DFT results

## InGaZnO4 with an amorphous structure, O atom (bonded to 2 Ga and 1 Zn; 2.77 Å from the defect) at interstitial H (charge -1; as H on metal; nearest metals Ga at 1.6 Å, Ga at 2.1 Å, Zn at 3.3 Å, In at 3.3 Å and Ga at 3.3 Å)
LAK on r²SCAN geometries results
remark: such values missed their lab check; a learned potential made the glass; usually not the lowest form at this charge
nuclear quadrupole coupling constant C_Q of ¹⁷O: 3.13 MHz